First-principles data

compound	symmetry	case	theory	result
NaPZn	P-6m2	-	DFT (PBEsol)	elastic constant C13 5.23 GPa; elastic constant C33 54.25 GPa; elastic constant C44 6.71 GPa; Poisson's ratio (Hill average) 0.288
Ag3BaO6Sr2	C2/m	-	r2SCAN meta-GGA	computed band gap 0.0 eV
IrNiPd4	Amm2	+0.75% biaxial strain in the (001) plane	MACE-MPA-0 (machine-learned potential)	energy relative to the unstrained cell 1.365 meV/atom; mean in-plane stress, positive in tension 1.991 GPa